With rev-vdW-DF2//r2SCAN+rVV10, we obtain for the reaction O-H* + Ta(NtBu)(NMe2)3 → O-Ta(NtBu)(NMe2)2* + HNMe2 (Ta(NtBu)(NMe2)3 = (tert-butylimido)tris(dimethylamido)tantalum) at a full inhibitor layer of (dimethylamino)trimethylsilane (bound by SiMe3(NMe2) + H* → SiC3H9* + C2H7N; 2.8 per nm²), less one molecule per cell, on a-SiO2 with an OH site density of 4.1 sites/nm² (1.45 nm² of surface per supercell) (remark: not checked against measurements; includes a rearrangement of the surface; one patch of a glass that a learned potential made; the slab has a lower form) an ETS(inhibited) − ETS(uninhibited), each at its best site of 0.58 eV.